Computed values

w-AlN, pair made of an Y-on-Al substitution and a Mg-on-Al substitution, charge 0, spin 1/2, about Cs symmetry, nucleus: N with 2 Al at 1.87 to 1.88 Å, 1 Mg at 2.12 Å and 1 Y at 2.17 Å, with the most spin | PBEsol on HSE06 geometries | isotropic ¹⁴N hfcc: 15.0 MHz | nitrogen-14 anisotropic hyperfine parameter (A∥ − a)/2: 22.7 MHz | e²Qq/h (¹⁴N): 3.31 MHz | local spin population from Voronoi analysis: 0.486 electrons